Computed values

We ran r2SCAN+rVV10 on Mg_3 on Si(100)-(2×1) fully terminated by H at one H per dimer atom (most stable horizontal arrangement) and found that its r_min(Mg-Mg) within the cluster is 3.06 angstrom, its d_min(H_surf) is 2.70 angstrom, its qB(cluster) is 2.00 e, its net Hirshfeld spin moment of the cluster is 0.0 Bohr magnetons and its cluster/support interaction energy with the isolated cluster kept at its adsorbed geometry (positive for attraction) is 1.40 eV.
We ran HSE06 on r2SCAN geometries on an H atom (neighbours Zn at 1.58 Å (which has 3 O), Zn at 1.78 Å (4 O); nearest O at 2.64 and 2.94 Å) at an O vacancy holding one H (charge +1; as H on metal; the missing O was bonded to 1 Ga and 2 Zn; nearest metals Zn at 1.6 Å, Zn at 1.9 Å, Ga at 2.8 Å, Ga at 3.2 Å and Ga at 3.4 Å) in amorphous Ga-Zn-O with Ga:Zn = 1:1 (remark: such values missed their lab check, which had only other elements; a learned potential made the glass; includes a lasting rearrangement of the glass) and found that its C_Q(²H) is 0.061 MHz and its EFG asymmetry parameter η is 0.55.
When an O atom (bonded to 3 Ga; 3.77 Å from the defect) at an O vacancy holding one H (charge +1; as H on metal; the missing O was bonded to 3 Ga; nearest metals Ga at 1.7 Å, Ga at 1.9 Å, Ga at 2.8 Å, Ga at 2.9 Å and Ga at 3.2 Å) in amorphous Ga2O3 (a-Ga2O3) is calculated with DFT (r2SCAN) (remark: such values missed their lab check; a learned potential made the glass), the ¹⁷O quadrupole coupling constant (C_Q) is 4.91 MHz and the EFG asymmetry parameter η is 0.43.
When Be on Al's site at the Al core of the perfect 60° dislocation in AlAs in F-43m (Burgers vector 1/2⟨110⟩, line along ⟨110⟩, glide plane (111), core structure: glide set, with a 5/7 ring and a single period, one defect per 16.1 Å of line) is calculated with HSE06 on r2SCAN geometries (remark: not checked against measurements), the ground-state charge of the core-segregated defect with EF at the middle of the band gap is -1 e and the lowest-formation-energy charge state in the bulk crystal, EF at midgap is -1 e.
We ran TASK on N on Si's site near the interface of pseudomorphic Si0.75Ge0.25 on Si(001) (distance into Si0.75Ge0.25 from interface 1: 0.3 Å, first coordination shell of 1 Ge and 3 Si) (remark: one site in one model; one charge is only metastable; the same calculation in HSE06 missed its lab check) and found that its (+1/0) charge transition level above the VBM of Si0.75Ge0.25 is -0.19 eV.
When an O atom (neighbours Ga at 1.87 Å (which has 4 O), Ga at 1.89 Å (5 O), Ga at 1.99 Å (5 O)) in amorphous In-Ga-O with In:Ga = 1:5 (melt-quench model no. 5, without defects, 1 eV smearing, energy calibration from the experimental ZnO peak position) is calculated with r2SCAN with a full core hole (remark: not checked against measurements; a learned potential made the glass), the oxygen K-edge photoabsorption cross section at peak 1 of 3 is 1.37 Mb, the absolute height of the 2nd of 3 peaks in the oxygen K-edge absorption spectrum is 0.86 Mb and the O K-edge absorption cross section at the 3rd of 3 peaks is 0.56 Mb.
We ran r2SCAN on r2SCAN+rVV10 geometries on a slab model of the orthorhombic Pca21 Hf0.5Zr0.5O2 (101) surface (free-standing, 8 cation layers) (P along c, Hf and Zr ordered on alternate planes, 1 NH substituted for as many O per 37 Å² on each face) (remark: not checked against measurements; includes the effect of the field from its faces' net charge; it may have no barrier to the lower form; only metastable) and found that its excess energy normalised to surface area, averaged over both sides, taking the crystal and free NH3 and H2O at 0 K as zero is 2.393 J/m2 and its energy with respect to the bulk monoclinic (P21/c) phase and isolated NH3 and H2O molecules at 0 K is 741.7 meV per cation.
When one hafnium atom on an unsupported hexagonal BN monolayer with a 21.8° tilt boundary of five- and seven-membered rings, with N-N bonds (at the site where it settles coming from above, 96 atoms per repeat unit of the sheet) is calculated with r2SCAN+rVV10 (remark: the cell has a second, opposite boundary), the energy of the highest occupied state referenced to the atom-side vacuum level is -3.74 eV and the lowest unoccupied molecular orbital (LUMO) energy with respect to the vacuum on the atom's side of the sheet is -2.42 eV.
We ran RPBE on cubic zinc monosulfide in F-43m (shear plane (111), shear direction [11-2], remaining stresses zero) and found that its τ_true(γ = 1.4%) is 0.34 GPa, its τ_true(γ = 3.5%) is 0.81 GPa, its τ_true(γ = 7%) is 1.54 GPa, its τ_true(γ = 10.5%) is 2.18 GPa, its τ_true(γ = 14%) is 2.73 GPa and its τ_true(γ = 17.5%) is 3.21 GPa.
When an O atom (of a hydroxyl; neighbours Zn at 1.96 Å (which has 4 O), Ga at 2.15 Å (5 O), In at 2.31 Å (5 O); H at 0.991 Å; 0.99 Å from the defect) at interstitial H (charge -1; as a hydroxyl; nearest metals Ga at 2.4 Å, In at 2.5 Å, Ga at 2.5 Å, Zn at 2.6 Å and Zn at 2.6 Å) in amorphous In-Ga-Zn oxide (In:Ga:Zn = 5:1:6) is calculated with LAK ΔSCF on r2SCAN geometries (remark: a learned potential made the glass; it may ionize in a larger cell; metals trap two of the electrons, and in HSE06 such forms are almost never as stable as charge +1; includes a lasting rearrangement of the glass; without the cell's charged background, about 0.2 eV higher per unit of positive charge), the O 1s core-level binding energy shift relative to the O average in the defect-free film is 1.36 eV.
When C on Si's site next to Ge on Si's site in beta-Si3N4 in P63/m (charge +1, spin 1/2, about C1 symmetry, nucleus: Si with 4 N at 1.72 to 1.73 Å, 1.72 Å from the atom with the most spin) is calculated with DD-PBE0 on HSE06 geometries, the N↑ − N↓ in the atom's Voronoi cell is 0.011 electrons.
We ran HISS on W on Ga's site near the interface of amorphous SiO2 on amorphous InGaZnO4 (0.3 Å into the amorphous InGaZnO4 from interface 1) (remark: one site in one model; the glass itself may hold the carrier) and found that its (+2/+1) charge transition level above the a-InGaZnO4 VBM is 2.78 eV.
We ran RPBE//r2SCAN+rVV10 on the etch step *RuOCl + *Cl → RuOCl2(g) (the Ru is an adatom, and takes Cl from the terrace) on Ru(10-10) at a terrace loading of 1.1 Cl/nm² (0.92 nm² slab cell) (remark: not checked against measurements; its electronic state is in doubt; r2SCAN+rVV10's magnetism here may be an artefact; the open-shell product is less sure) and found that its reaction energy including product desorption is 5.25 eV and its desorption energy of the volatile product is 4.83 eV.
We ran HSE06-D3(BJ)//r2SCAN+rVV10 on the etch step COF2(g) → COF (near the surface, with no covalent bond to it) + F (on 3 Mo) (COF2 breaking its C-F bond) on monolayer MoS2 with one in 16 top-layer S atoms missing (A_cell = 1.40 nm²) (remark: its electronic state is in doubt; its k-points omit Γ, so the gap may be too wide) and found that its calculated thin-slab energy gap at the reaction saddle point, taking surface states into account is 1.16 eV.
We ran DFT (r2SCAN) on the Ti(In)–Mg(In) complex in cubic diindium trioxide (Q = 0 e, one In site with CN = 6, d(In–O) = 2.18 Å, the other with CN = 6, d(In–O) = 2.13–2.23 Å) and found that its Bader partial charge q on one oxygen atom lying 1.3 Å from the defect center is -1.32 e, its Bader partial charge q on one oxygen atom lying 1.4 Å from the defect center is -1.26 e, its Bader partial charge q on one oxygen atom lying 2.5 Å from the defect center is -1.33 e, its Bader partial charge q on one oxygen atom lying 2.7 Å from the defect center is -1.26 e, its q_Bader(O) averaged over 2 atoms 2.8 Å from the defect center is -1.31 e and its Bader partial charge q on one indium atom lying 2.8 Å from the defect center is 1.93 e.
When an O vacancy (charge 0; 2.2 Å into the amorphous InGaZn4O7 from the interface; nearest its centre are Zn at 1.7 Å, Zn at 1.8 Å and Zn at 1.8 Å) in a stack of amorphous Al2O3/amorphous InGaZn4O7 heterostructure is calculated with PBEsol on HSE06 geometries (remark: atoms' shifts narrowly missed their lab check; one small model of the interface), the initial-state shift in the 2p binding energy of one zinc atom caused by the defect centered 1.7 Å away is 0.76 eV, the initial-state ΔBE(Zn 2p) due to the defect (single atom, lower ΔBE of 2 site types 1.8 Å from defect center) is 0.68 eV, the defect-induced Zn 2p BE shift without final-state effects (one atom 1.8 Å from the defect center, higher signed value of the 2 site types there) is 0.83 eV, the initial-state shift in the 2p binding energy of one zinc atom caused by the defect centered 1.9 Å away is 0.84 eV, the initial-state shift in the 1s binding energy of one oxygen atom caused by the defect centered 2.7 Å away is 0.15 eV and the initial-state shift in the 1s binding energy of one oxygen atom caused by the defect centered 2.8 Å away is 0.13 eV.
We ran r2SCAN with half a core hole on an O atom (neighbours Zn at 1.89 Å (which has 3 O), Zn at 1.94 Å (4 O), Zn at 1.98 Å (4 O), Zn at 2.00 Å (4 O); 3.04 Å from the defect) at an O vacancy (charge +2; the missing O was bonded to 1 In and 3 Zn; nearest metals Zn at 2.4 Å, Zn at 2.5 Å, Zn at 2.7 Å, Zn at 3.1 Å and In at 3.1 Å) in amorphous In-Zn-O with In:Zn = 1:5 (broadened by 1 eV, energy scale aligned to the experimental peak of ZnO) (remark: not checked against measurements; a learned potential made the glass; includes a lasting rearrangement of the glass) and found that its oxygen K-edge photoabsorption cross section at peak 1 of 2 is 0.65 Mb and its absolute height of the 2nd of 2 peaks in the oxygen K-edge absorption spectrum is 1.31 Mb.
We ran DFT (r2SCAN) on the Li(i)–Mg(Ga) complex in hexagonal gallium mononitride (net charge 0 e) (remark: such values missed their lab check) and found that its N 1s EB(defective) − EB(pristine) in the initial-state picture for an atom 1.7 Å from the defect centre is -0.41 eV, its average change in nitrogen 1s binding energy from its perfect-crystal value for 2 atoms 2.0 Å from the defect center (initial-state approximation) is -0.56 eV, its average change in nitrogen 1s binding energy from its perfect-crystal value for 2 atoms 2.9 Å from the defect center (initial-state approximation) is 0.22 eV, its N 1s binding energy shift from the defect-free crystal in the initial-state approximation, for one atom 3.1 Å from the defect centre (lower value of 2 site types at this distance) is -0.87 eV, its initial-state N 1s core-level shift (CLS, binding-energy scale) from pristine bulk for one atom in the shell 3.1 Å from the defect center, higher in value of the shell's 2 site classes is 0.15 eV and its N 1s EB(defective) − EB(pristine) in the initial-state picture for an atom 3.8 Å from the defect centre is -0.01 eV.
We ran LC-ωPBE-D3(BJ)/SMD//B3LYP-D4 on the breaking of the Ge-O bond in a cluster model of GeO, Ge(OH)-OGeOH, on reaction with OH⁻ in the aqueous phase (3 additional explicit H₂O, etchant at 1 mol L⁻¹, associative reaction path) (remark: this method missed its lab check) and found that its ΔG(separated reactants → reactant complex) at 25 °C is 19.6 kJ mol⁻¹, its G(TS1) − G(separated reactants) for Ge–O bond formation with H transfer at 25 °C is 17.9 kJ mol⁻¹, its G_rel of the 1st intermediate (adduct, T = 25 °C, referenced to separated reactants) is -52.3 kJ mol⁻¹, its free energy at 25 °C of the second activated complex (2 hydrogen transfers) relative to the sum of the individual reactant free energies is 2.3 kJ mol⁻¹, its relative Gibbs energy of the adduct INT2 (25 °C, separated reactants as zero) is -6.0 kJ mol⁻¹ and its TS3 free energy vs. free reactants (Ge-O bond rupture, 25 °C) is 22.7 kJ mol⁻¹.
When O on N's site next to Y on Al's site in wurtzite AlN in P63mc (charge 0, spin 1/2, about C1 symmetry, nucleus: Al with 4 N at 1.87 to 1.90 Å, 3.09 Å from the atom with the most spin) is calculated with hybrid DFT (HSE06) (remark: this charge is never the stable one; the isotropic part lacks core polarization), the isotropic ²⁷Al HFCC is 30.5 MHz and the b(²⁷Al) = (A∥ − A_iso)/2 is 1.39 MHz.
We ran PBEsol on HSE06 geometries on a Cd(Si) center in quartz (silicon(IV) oxide) in P3221 (charge +2, spin 2, about C2 symmetry, nucleus: O with 2 Si at 1.59 to 1.63 Å, 2.47 Å from the atom with the most spin, mean of 2 alike) (remark: a lower, rearranged state exists; the ground state is unsure) and found that its isotropic part of the ¹⁷O hyperfine tensor is -0.61 MHz, its electron–nuclear dipolar coupling constant T for ¹⁷O (A∥ = A_iso + 2T) is -5.42 MHz, its electric quadrupole interaction constant eQV_zz/h of O-17 is -4.46 MHz and its N↑ − N↓ in the atom's Voronoi cell is 0.133 electrons.
When a Si vacancy near the interface of nitrided SiO2 on Si(110) (d = 2.7 Å into Si from interface 1, 4 bonded Si neighbours) is calculated with TASK (remark: one site in one model; a nearby site is lower; a lower state of another sort isn't counted; the defect moves or rebonds away from this site; includes a wider rearrangement of the stack; its rebonding leaves an atom further out short of a bond; not converged with the cell's size; the same calculation in HSE06 missed its lab check), the U_eff (q = +1) is 0.45 eV and the U_eff (q = 0) is 1.12 eV.
When the reaction SiH3CH3* → CH3* + SiH3* on Ru/Si-terminated CsCl-type RuSi(110) precovered with 13.4 O per nm² (0.97 nm² cell) is calculated with optB88-vdW//rev-vdW-DF2 (remark: the same calculation in rev-vdW-DF2 missed its lab check on clean surfaces' barriers; the surface itself rearranges; the layer rearranges into a lower form than its reference; it may split as it lands; the layer has a lower arrangement that the search missed; counts from the reactant's rearranged layer; the top may be too high, as its layer is in a higher form than the reactant's; may include a further rebuilding of the surface), the ETS − EIS, with the adsorbed reactant as initial state is 3.89 eV.
When a Zn atom (bonded to 4 O; 3.21 Å from the defect) at an O vacancy (charge +2; the missing O was bonded to 1 Ga and 3 Zn; nearest metals Zn at 2.0 Å, Zn at 2.1 Å, Zn at 2.1 Å, Ga at 2.5 Å and Zn at 3.2 Å) in amorphous oxide with a metal composition of In:Ga:Zn = 1:3:6 is calculated with HSE06 on r2SCAN geometries (remark: such values missed their lab check; a learned potential made the glass), the ⁶⁷Zn NMR quadrupolar coupling parameter C_Q is 19.6 MHz.